Crystal  System  Theory  Remark  Result
thermal ALD of CoSi on Co/Si-terminated CoSi(100) using Co(acac)3 followed by SiH2Cl2  doses: 10 Pa for 2 s then 100 Pa for 10 s, with 5 s purges, acac: acetylacetonate  a mean-field microkinetic model on optB88-vdW//rev-vdW-DF2 (worse than guessing on published processes)  this model missed its lab check; the model has no sink for the precursor's carbon, so any that stays limits growth; some by-products' volatility is assumed; self-limited growth, off the film's composition, with solid C favoured  net Co growth per cycle at 400 °C 0.44 atoms/nm²; net Si growth per cycle at 400 °C 0.89 atoms/nm²
thermal ALD recipe for CoSi2 that doses Co(Me-amd)2, Si2Cl6 and H2 in that order onto the Si-terminated CoSi2(111) substrate  doses: 10 Pa for 2 s then 100 Pa for 10 s then 100 Pa for 10 s, with 5 s purges, Me-amd: N,N'-dimethylacetamidinate  a mean-field microkinetic model on r2SCAN+rVV10//rev-vdW-DF2 (worse than guessing on published processes)  this model missed its lab check; growth from the precursor alone may be false; the precursor already loosens a ligand as it lands; the model has no sink for the precursor's carbon, so any that stays limits growth; the precursor may be bound too weakly, as this method favours another spin; no growth of CoSi2, with solid C favoured; that may be false, as this functional puts deposition too far uphill  net Co growth per cycle at 100 °C 0.00 atoms/nm²; net Si growth per cycle at 100 °C 0.00 atoms/nm²
thermal-mode ALD Co on Co(0001) (precursor: Co(CO)3(NO), co-reactant: NH3)  doses: 10 Pa for 2 s then 100 Pa for 10 s, with 5 s purges  a mean-field microkinetic model on rev-vdW-DF2 (worse than guessing on published processes)  this model missed its lab check; may miss an oxide, with no Hubbard U; the model has no sink for the precursor's carbon, so any that stays limits growth; no growth of Co, with solid Co3O4 favoured; that may be false, as this functional puts deposition too far uphill  net Co growth per cycle at 100 °C 0.00 atoms/nm²